{"formula": "hexagonal Hf2GeB2", "sg": "P6_3/mmc, No. 194", "case": "(0001) facet", "xc": "r²SCAN", "E_surf [J m⁻²]": 2.38}
{"formula": "hexagonal AlZrPt2", "sg": "P6_3/mmc, No. 194", "case": "(21-30) facet", "xc": "r²SCAN", "E_surf [J m⁻²]": 2.10}
{"formula": "monoclinic Cu12Sr5GeSi6Se24", "sg": "C2, No. 5", "case": "(11-1) facet", "xc": "r²SCAN", "remark": "may be polar", "E_surf [J m⁻²]": 0.41}
{"formula": "orthorhombic Rh3SbTe2", "sg": "Cmcm, No. 63", "case": "(061) facet", "xc": "r²SCAN+rVV10", "E_surf [J m⁻²]": 0.90}
{"formula": "moganite (SiO2)", "case": "(011) facet", "xc": "r²SCAN", "E_surf [J m⁻²]": 1.68, "measured": "SiO2 (phase not stated): mean surface energy = 0.287 J/m² (surface free energy in vacuo)"}
{"formula": "BeAl2SiN4", "sg": "I-4", "case": "(110) surface", "xc": "r²SCAN", "E_surf [J m⁻²]": 2.93}
{"formula": "triclinic ordered MgIn0.25Ga1.75Te4", "sg": "P1, No. 1", "case": "(010) facet", "xc": "r²SCAN", "E_surf [J m⁻²]": 0.42}
{"formula": "NiPSe", "sg": "Pbcn", "case": "(100) surface, no spin", "xc": "r²SCAN", "E_surf [J m⁻²]": 0.09}
{"formula": "monoclinic ordered Cd0.25Zn0.75GaSbTe", "sg": "Cm, No. 8", "case": "(010) facet", "xc": "r²SCAN+rVV10", "E_surf [J m⁻²]": 0.67}
{"formula": "Pu2C3-type Y2C3", "case": "(310) facet", "xc": "r²SCAN", "E_surf [J m⁻²]": 1.21}
{"formula": "hexagonal W3Bi2O12", "sg": "P6_3, No. 173", "case": "(10-12) facet", "xc": "r²SCAN+U+rVV10", "remark": "may be polar", "E_surf [J m⁻²]": 0.82}
{"formula": "hexagonal NbZrC2", "sg": "P6_3/mmc, No. 194", "case": "(10-12) facet", "xc": "r²SCAN", "E_surf [J m⁻²]": 2.37}
{"formula": "rhombohedral InYTe2", "sg": "R-3m, No. 166", "case": "(0001) facet", "xc": "r²SCAN", "remark": "may be polar", "E_surf [J m⁻²]": 0.47}
{"formula": "tetragonal PdRe3Ti4", "sg": "P4/mmm, No. 123", "case": "(103) facet", "xc": "r²SCAN", "E_surf [J m⁻²]": 3.01}
{"formula": "rhombohedral HgPd8K3", "sg": "R3m, No. 160", "case": "(0001) facet", "xc": "r²SCAN", "E_surf [J m⁻²]": 0.71}
{"formula": "Hf8ON2", "sg": "C2/m", "case": "(001) surface", "xc": "r²SCAN", "E_surf [J m⁻²]": 1.82}